DFT results

transition-state theory on rev-vdW-DF2//r2SCAN+rVV10 predicts that the reaction Cl* + H* → HCl(g) (recombinative desorption) at neighbouring atoms of two dimers in one row (Ge-Cl and Ge-H) on otherwise unpassivated Si(001)-(2×1) (2.36 nm² cell) (remark: r2SCAN+rVV10 missed its lab check on barriers; a state with two lone dangling bonds may have a lower, spin-polarized form; the products lie above the transition state) has a common logarithm of the reaction rate constant over the barrier (s⁻¹) at T = 400 °C of 5.7, a common logarithm of the reaction rate constant over the barrier (s⁻¹) at T = 600 °C of 7.4, a common logarithm of the reaction rate constant over the barrier (s⁻¹) at T = 800 °C of 8.4 and a common logarithm of the reaction rate constant over the barrier (s⁻¹) at T = 1000 °C of 9.2.
one-shot HSE06 on r2SCAN+rVV10 orbitals and geometries predicts that a (10-10) slab in vacuum with 6 cation layers cleaved from bulk wurtzite ZnO (space group P6_3mc) (2×1 cell, with 1 × (O replaced by 2 Cl) on each face per 34 Å² cell) (remark: not checked against measurements; the k-mesh can miss a band edge) has an electron affinity measured from the bulk E_C to the mean of the two surface vacuum levels of 5.62 eV.
HSE06 (partly with r2SCAN force constants) + T-matrix predicts that a Ga atom occupying an Al lattice site in alpha-Al2O3 (No. 167) (charge -2, Ga relaxed off the site) (remark: not checked against measurements; the defect's scattering is probably a little low; a weak resonance can come from the cell's size) has a resonance frequency for phonon scattering of 3.2 THz.
DFT (r2SCAN) predicts that a Mo atom occupying a Zr lattice site in ZrO2 (No. 137) (remark: this charge state isn't settled) has a minimum Mo–O interatomic distance in charge state -2 of 2.05 Å and a Mo off-site displacement, q = -2 of 0.33 Å.
HSE06 (relaxed in HSE06) gives a-InGaZnO (In:Ga:Zn = 1:3:6) with one O atom replaced by Cl (mean over sites) (remark: a learned potential made the glass; not checked against measurements) a ΔE_rxn of O vacancy filling (½Cl2 reference, charge 0 → +1, E_F = E_C, negative when favored) of -1.65 eV and a ΔE_rxn of O vacancy filling (½Cl2 reference, charge +2 → +1, E_F = E_C, negative when favored) of -2.25 eV.
ωB97M-V//ωB97X-D3(BJ) predicts that the gas-phase dissociation SnMe3(SMe)⁺ → SnMe2(SMe)⁺ + CH3 (remark: not checked against measurements) has a reaction energy for dissociation at 0 K of 1.17 eV.
DFT (LDA) gives polar orthorhombic (Pca21) ZrO2 with La on 6.25% of the cation sites and compensating vacancies on 1.56% of the O sites ((001) film at -1% biaxial strain, one quasi-random Zr30La2O63 cell) (remark: not checked against measurements) a mean static relative permittivity at constant strain of 25.3, an ε_⊥ (static, normal to the film plane, fixed strain) of 28.5, a one third of the trace of the optical dielectric tensor of 5.46, a static dielectric tensor component ε_11 at fixed strain, with 1 along the long axis a of 21.3, a static dielectric constant along b at fixed strain of 26.1 and a clamped static relative permittivity along the polar axis c of 28.5.
r2SCAN+rVV10//rev-vdW-DF2 predicts that the surface reaction Ti(C2H5)Br3_ads → TiBr3_ads + C2H5_ads on Al3Ti(110), Al termination (remark: this method puts whole depositions too far uphill; may include the slab's own magnetism; the program warned about an electronic state) has a reaction energy relative to isolated adsorbed species, without coadsorbate interactions of 0.18 eV.
optB88-vdW//rev-vdW-DF2 predicts that SiF4* → SiF3* + F* on Ru/Si-terminated RuSi(110) with the CsCl structure (remark: the same calculation in rev-vdW-DF2 missed its lab check; DFT didn't follow the whole path) has an intrinsic activation energy of the surface step, from the adsorbed reactant of 0.89 eV and an apparent activation barrier, referenced to the gas-phase reactant of 0.61 eV.
ωB97M-V//r2SCAN+rVV10 gives SOCl2 on a Si(100)-(2×1) slab whose dimer atoms each carry one Cl (coverage 0.85 per nm², intact) (remark: not checked against measurements; at best metastable, as a reacted form is lower in r2SCAN+rVV10) an adsorption energy (negative if bound) of -0.33 eV.
transition-state theory on optB88-vdW//r2SCAN+rVV10 predicts that bis(ethylcyclopentadienyl)ruthenium adsorbed on a full inhibitor layer of ethanol (bound by EtOH + OH* → C2H5O* + H2O; 5.6 per nm²), less one molecule per cell, on Cu2O(100) with a bridging OH density of 5.6 nm⁻², as a model of the native oxide on Cu (1.43 nm² cell, gas at 10 Pa) (remark: not checked against measurements; with estimated vibrations) has a common logarithm of the fraction of sites occupied by the intact molecule at equilibrium at 250 °C, disregarding reactions of -6.6.
hybrid DFT (HSE06) predicts that an H atom in an interstitial position near the boundary between monoclinic HfO2(001) and amorphous SiO2 (1.5 Å into the amorphous SiO2 from interface 1, bonded to 1 O at charge +1, bonded to 1 Si at charge -1) (remark: one site in one model; shallow levels aren't counted) has a stable charge state with the Fermi level at the VBM of monoclinic HfO2 of 1 e and a stable charge state at E_F = E_CBM of monoclinic HfO2 of -1 e.
r2SCAN+rVV10 gives wurtzite AlN with Be on 4.17% of the cation sites and Sn on 4.17% of the cation sites (stress-free, one quasi-random Al44Be2Sn2N48 cell) an average volume per cation of 20.87 Å³, an axial ratio c/a of 1.603 and an average internal parameter u of 0.3813.
DFT (r2SCAN) predicts that H at the Cu/SiO2 coincidence phase boundary, (111) plane of Cu against the O-terminated (0001) plane of α-quartz SiO2 (substituting on the most compressed Cu site, one solute atom per 0.66 nm², matched at 4:1 surface cells, rotated by 0°, SiO2 strained by 2.8% and 2.8%) (remark: not checked against measurements; an idealized interface, with no sites tried inside the SiO2; the solute relaxes over 1 Å off that site) has an energy change on moving the solute from an interstitial site in bulk Cu to the segregation site of 0.78 eV.
r2SCAN+rVV10//rev-vdW-DF2 gives the BCl3/Mo(321) adsorption system (remark: the same calculation in rev-vdW-DF2 missed its lab check on binding energies; some starts fell apart, so it may be short-lived) a G_ads (harmonic), 10 Pa, 200 °C of -1.44 eV, a G_ads (harmonic), 10 Pa, 300 °C of -1.19 eV and a G_ads (harmonic), 10 Pa, 400 °C of -0.95 eV.
PBEsol ΔSCF on r2SCAN+rVV10 geometries gives a C atom (in C8H13Pt; bonded to 3 H and Pt; C-Pt 2.07 Å) of reacted Pt(MeCp)Me3 (split into C8H13Pt (on Si) and CH3 (on Si)) on pristine NiSi(010) in the Pnma setting with b as the smallest lattice parameter (coverage 0.89 per nm²) (remark: not checked against measurements; the thin slab distorts; the surface is metastable, as it has a lower form; other products may be lower) a C 1s binding energy plus the adsorbate-free surface's work function, minus the 1s binding energy of C bonded to 3 H and Pt in gas-phase Pt(MeCp)Me3 of -0.66 eV.
DFT (r2SCAN) gives interstitial H in amorphous In-Zn-O with an In/Zn atomic ratio of 1/1 (162-atom sample no. 5) (remark: a learned potential made the glass; not checked against measurements) an E_mean over all O sites − E_min (lowest found), charge state +1 of 0.91 eV and a σ_E over all O sites, q = +1 of 0.34 eV.
r2SCAN-D4//ωB97X-D3(BJ) predicts that the electron-impact fragmentation of MoF3Cl2 gas into the cation MoF2Cl2⁺ and the atomic anion F⁻ (remark: not checked against measurements) has a 0 K thermochemical limit for the reaction of 9.52 eV.
PBEsol on rescaled r2SCAN geometries (VASP) predicts that osmium replacing ruthenium at the intrinsic stacking fault on the (111) plane in Ru (No. 225) (relative to its site in the bulk) (remark: not checked against measurements) has a site energy at 1.1 Å from the fault center (hexagonal stacking) of 0.001 eV and a site energy at 3.2 Å from the fault center (cubic stacking) of 0.013 eV.
ωB97M-V/SMD//B3LYP-D4 gives the Ge(OH)2F–OGe(OH)3 molecule in water (before any attack on the bond shown by the dash) a Ge–O(leaving group) Wiberg bond index of 0.77, an IAO charge on the central Ge atom of 1.86 e, a leaving-oxygen IAO charge of -0.94 e, an E_HOMO of -11.719 eV and an E_LUMO (possibly a diffuse state) of 0.201 eV.
DFT (r2SCAN) predicts that an O atom (bonded to 2 In and 1 Ga; 3.87 Å from the defect) at interstitial H (charge -1; as a hydroxyl; nearest metals In at 2.3 Å, Zn at 2.4 Å, In at 2.5 Å, Zn at 2.5 Å and In at 2.7 Å) in amorphous indium gallium zinc oxide with an atomic ratio of In:Ga:Zn = 4:1:1 (remark: not checked against measurements; a learned potential made the glass; it may ionize in a larger cell; metals trap two of the electrons, and in HSE06 such forms are almost never as stable as charge +1; without the cell's charged background, about 0.2 eV higher per unit of positive charge; with the core hole its sign may differ) has an initial-state contribution to the O 1s binding energy shift from the average over O atoms in the defect-free film of -0.16 eV and a change in the atom's initial-state O 1s binding energy on introducing the defect of -0.11 eV.
ωB97M-V/SMD//B3LYP-D4 predicts that the aqueous cleavage of the Si-O bond of SiH2(SiH3)-OH (a cluster model of silicon) by HF with H3O⁺ (3 further explicit waters, etchant at 1 mol/L, its parts already together, associative path) (remark: this method missed its lab check) has a gas-phase electronic term ΔE‡_gas of the Gibbs energy of activation at 25 °C of -17.8 kJ/mol, a continuum solvation component of the Gibbs free energy barrier at 25 °C of 6.5 kJ/mol, a zero-point correction to the Gibbs free energy barrier at 25 °C of 6.9 kJ/mol, a thermal enthalpy part of the Gibbs energy barrier at 25 °C of 0.2 kJ/mol and an entropy correction (-TΔS) to the Gibbs activation energy at 25 °C of 49.9 kJ/mol.
transition-state theory on r2SCAN+rVV10 gives one triplet O2 molecule in organosilicate glass (SiCOH) with CH2 as a quarter of its bridges (modelled as Si32C16O48H32) (remark: not checked against measurements; the glass is a bond-switching model; the search can miss sites where the gas takes an electron or reacts; uncertain by an order of magnitude or more; a real film may be far more permeable) a decadic logarithm of the gas permeability coefficient in mol/(m s Pa), low-concentration limit, 25 °C, median of 5 model cells of -21.6, a decadic logarithm of the gas permeability coefficient in mol/(m s Pa), low-concentration limit, 200 °C, median of 5 model cells of -19.0 and a decadic logarithm of the gas permeability coefficient in mol/(m s Pa), low-concentration limit, 400 °C, median of 5 model cells of -17.6.
scalar-relativistic LDA gives an isolated system of one neutral vanadium atom and one neutral krypton atom (lowest electronic state found, relative to the separate atoms) (remark: not checked against measurements) a pair interaction energy at an interatomic distance of 2 Å of 1.420 eV, a pair interaction energy at an interatomic distance of 2.2 Å of 0.303 eV, a pair interaction energy at an interatomic distance of 2.4 Å of -0.092 eV, a pair interaction energy at an interatomic distance of 2.6 Å of -0.192 eV, a pair interaction energy at an interatomic distance of 2.8 Å of -0.191 eV and a pair interaction energy at an interatomic distance of 3 Å of -0.164 eV.